{"formula": "zinc-blende AlAs", "sg": "F-43m", "measured": "shear modulus = 44 GPa, Young's modulus = 116 GPa, C11 = 119.9 GPa (zincblende), C12 = 57.2 GPa (zinc blende, 300 K), C44 = 59 GPa, Poisson's ratio = 0.26 (zincblende)", "xc": "GFN1-xTB (tight binding)", "shear modulus (Hill average) [GPa]": 27.50, "Young's modulus (Hill average) [GPa]": 72.57, "elastic constant C11 [GPa]": 89.98, "elastic constant C12 [GPa]": 55.56, "elastic constant C44 [GPa]": 37.65, "Poisson's ratio (Hill average)": 0.320}
{"formula": "ordered HgTe0.5Se0.5", "sg": "No. 115", "xc": "SevenNet-l3i5 (machine-learned potential)", "shear modulus (Hill average) [GPa]": 10.80, "Young's modulus (Hill average) [GPa]": 29.63, "energy of mixing from HgTe and HgSe in the F-43m structure [meV/atom]": 15.11, "Poisson's ratio (Hill average)": 0.371, "longitudinal speed of sound in a polycrystal [km/s]": 2.666, "transverse speed of sound in a polycrystal [km/s]": 1.205}
{"formula": "chalcopyrite ZnGeAs2", "sg": "No. 122", "xc": "PBEsol", "shear modulus (Hill average) [GPa]": 40.15, "Young's modulus (Hill average) [GPa]": 100.7, "elastic constant C11 [GPa]": 104.7, "elastic constant C12 [GPa]": 49.70, "elastic constant C13 [GPa]": 50.08, "elastic constant C33 [GPa]": 104.3}
{"formula": "Sn6CuAu2Ag3", "sg": "No. 148", "xc": "PET-OMAD-S (machine-learned potential)", "shear modulus (Hill average) [GPa]": 20.52, "Young's modulus (Hill average) [GPa]": 56.34, "elastic constant C11 [GPa]": 94.70, "elastic constant C12 [GPa]": 69.55, "elastic constant C13 [GPa]": 53.27, "elastic constant C33 [GPa]": 123.7}
{"formula": "NiPdFe", "sg": "No. 44", "xc": "EAM (force field)", "shear modulus (Hill average) [GPa]": 44.88, "Young's modulus (Hill average) [GPa]": 122.9, "Poisson's ratio (Hill average)": 0.369, "longitudinal speed of sound in a polycrystal [km/s]": 4.721, "transverse speed of sound in a polycrystal [km/s]": 2.153, "elastic Debye temperature [K]": 310.2}
{"formula": "In2Zn2MgO6", "sg": "No. 160", "xc": "SevenNet-l3i5 (machine-learned potential)", "shear modulus (Hill average) [GPa]": 44.10, "Young's modulus (Hill average) [GPa]": 118.7, "elastic constant C11 [GPa]": 201.2, "elastic constant C12 [GPa]": 127.5, "elastic constant C13 [GPa]": 77.85, "elastic constant C33 [GPa]": 191.1}
{"formula": "Zr3SiC4", "sg": "No. 186", "xc": "PET-OMat-S (machine-learned potential)", "shear modulus (Hill average) [GPa]": 57.79, "Young's modulus (Hill average) [GPa]": 155.0, "elastic constant C11 [GPa]": 239.6, "elastic constant C12 [GPa]": 172.9, "elastic constant C13 [GPa]": 95.23, "elastic constant C33 [GPa]": 261.6}
{"formula": "Si2CSn", "sg": "No. 122", "xc": "MACE-MPA-0 (machine-learned potential)", "shear modulus (Hill average) [GPa]": 17.78, "Young's modulus (Hill average) [GPa]": 49.96, "elastic constant C11 [GPa]": 104.8, "elastic constant C12 [GPa]": 87.37, "elastic constant C13 [GPa]": 79.91, "elastic constant C33 [GPa]": 91.66}